Calculated properties

Compound, Symmetry, System, Theory, Remark, Result, expt.
ordered Sc0.25In0.5Al0.25N, #156, -, r²SCAN, -, length of lattice vector a 3.437 Å; c-axis lattice parameter 10.96 Å, -
Ta2Rh3, #43, "(0 1 0) face, film 9.8 angstroms in thickness", HSE, -, density of states within about 0.2 eV of the Fermi energy 0.645 states/eV per atom, -
indium phosphide (InP), -, "Bi at the In position, sublattice concentration 1/16", B1WC, -, computed largest eigenvalue gap in the neighborhood of the Fermi level 0.979 eV; computed gap between the highest occupied and lowest unoccupied levels 0.979 eV, undoped InP (F-43m): band gap 1.3 eV (300 K)
ordered Sn0.25Si0.75, #115, "neutral Si vacancy (site 3 of 5), cell size N_atoms = 24", BLYP, doubtful, total magnetization of the cell 0.097 μ_B, -
Ca4Pb6As6O24BrCl, P-3, -, HSE, -, "speed of sound (shear waves, polycrystal) 1.840 km s⁻¹; Debye temperature from elastic wave velocities 246.2 K", -
Fe4CoPd2Cu, #123, -, GGA-PBEsol, -, magnetization M 1.62 μ_B/atom, -
HfGeTe, P4/nmm, "(100) surface, 3.8 Å film", r²SCAN, doubtful, electron work function 4.35 eV, -
RbReO4, I41/a, "(001) surface, 13.0 Å film", GGA-PBEsol, -, E_surf 0.14 J/m2, -
V3B2, #127, "(1 0 1) face, film 5.3 angstroms in thickness", GGA-PBEsol, -, density of states within about 0.2 eV of the Fermi energy 0.744 states/eV per atom, -
RhAl4Ge, #141, "(1 1 0) face, film 8.4 angstroms in thickness", GGA-PBEsol, -, E_surf 1.31 J/m2, -
HfPt3S8, #12, "two-dimensional structure, 2-layer-thick film", r2SCAN+D3(BJ), -, electron affinity (EA) 5.26 eV, -
Ba4LaSn3O12, #229, -, DFT-LDA, -, density of states within about 0.4 eV of the Fermi energy 0.581 states/eV per atom, -
YGaAl6N8, P-42m, -, r²SCAN, -, length of lattice vector a 4.504 Å; c-axis lattice parameter 8.978 Å, -
ordered NbSnS3.5Se0.5, #156, "neutral Nb vacancy (next to 3 S and 3 Se), cell size N_atoms = 36", rVV10, -, density of states within about 0.4 eV of the Fermi energy 0.291 states/eV per atom, -
W2B3, #44, "(1 0 0) face, film 12.1 angstroms in thickness", HISS, -, density of states within about 0.2 eV of the Fermi energy 0.195 states/eV per atom, -
Zr3S5Te, -, "P at the S position (site 1 of 2) in a sheet, sublattice concentration 1/20", HSE, -, electron work function 6.23 eV, -